DFT results

NbSiSe (P4/nmm), 2D slab, 3 layers; LDA (VWN); calculated energy band gap 0.00 eV
W<sub>5</sub>Ag<sub>2</sub> intermetallic (C2/m), (110) slab, 8.7 Å film; HISS; calculated energy band gap 0.00 eV
Nb<sub>5</sub>IrRh<sub>4</sub> intermetallic (P4/mmm); HISS; calculated energy band gap 0.00 eV
Pb<sub>3</sub>MgS<sub>3</sub>Se (Amm2); HSE06; calculated energy band gap 0.81 eV
lanthanum palladium gallium silicide LaPdGa<sub>2</sub>Si (Imm2), (100) slab, 12.5 Å film; HSE06; calculated energy band gap 0.00 eV
rubidium sodium rhodium chloride Rb<sub>2</sub>NaRhCl<sub>6</sub> (P-3m1), (10-10) slab, 12.0 Å film; HSE06; calculated energy band gap 3.66 eV
Ge6SiC (Cm), (010) surface, 3.8 Å film; HSE06; calculated energy band gap 1.09 eV
barium ruthenium oxide Ba<sub>3</sub>RuO<sub>5</sub> (Immm); HSE06; calculated energy band gap 0.00 eV
LiCu2TaS4 (P-42m); DD-RSH-CAM; calculated energy band gap 3.74 eV
(11-20)-oriented ordered Cd<sub>0.4</sub>Zn<sub>0.6</sub>Se surface (R3m), 4.1 Å film; HSE06; calculated energy band gap 3.09 eV
gallium nitride Ga<sub>13</sub>N<sub>2</sub> (R-3m); r2SCAN; calculated energy band gap 0.00 eV
hafnium nickel selenide Hf<sub>6</sub>NiSe<sub>2</sub> (P-62m), (10-10) slab, 12.7 Å film; HSE06; calculated energy band gap 0.00 eV